Q: What does DFT-LDA give for spinel magnesium indate (Fd-3m)?
A: The volume per atom is 12.7 Å3/atom.

Q: What does DFT (PBEsol) give for AlSc2N3 (Immm) ((001) in-plane biaxial strain of +3%)?
A: The calculated direct band gap is 1.579 eV.